Simulation summary

Crystal; Space group; Functional; Remark; Average electron effective mass [m0]
Sn3Si5; P-43m; HSE; -; 0.18
Ba2CaSrNb2O9; P-3m1; AM05; -; 0.92
MgGe2Zn4O7; R3m; GGA-PBEsol; doubtful; 0.83
Al6PAs5; C222; r²SCAN+D4; -; 0.31
GaBNAs; Amm2; rev-vdW-DF2; -; 0.30
Sr2K2AsPO8; Amm2; M11-L; -; 0.56
AgCuZnSiTe2Se2; P1; r²SCAN; -; 0.12
Mg4SSeTe2; R3m; rMS-RPBEl; -; 0.25
HgMg3Te3Se; R3m; GGA-PBEsol; -; 0.12
PoTe3Cl4; Cm; optPBE-vdW; -; 0.22
K4Ca4Bi3As; I4mm; r²SCAN; -; 0.21
CaAg2SiS3Se; P1; GGA-PBEsol; doubtful: the gap is so narrow that the bands may be inverted; 0.24
Li2InAlS2Se2; P1; r²SCAN+SOC; -; 0.34
MgWSe4; C2/c; r²SCAN; doubtful: the gap is so narrow that the bands may be inverted; 0.76
KAgTl2O2; Cm; EV93; -; 0.39
P2S3; Pnma; rev-vdW-DF2; -; 0.40
Ag2HfSeTe2; Cmc21; r²SCAN; -; 0.44
YPb2BiO6; C2/m; MGGAC; -; 0.53
CsKGaInCl6; R3; r²SCAN; -; 0.41
ordered Mg0.75Cd0.25O; R-3m; r²SCAN; -; 0.40
Cs3Ag2Cl; P4/mmm; TASK; -; 0.49
Pb4CdSe2Te3; R3m; HISS; -; 0.19
Ba2CaS3; Immm; v2-sregTM; doubtful; 0.44
Ga2Al2B3As7; I-4m2; GGA-PBEsol; -; 0.30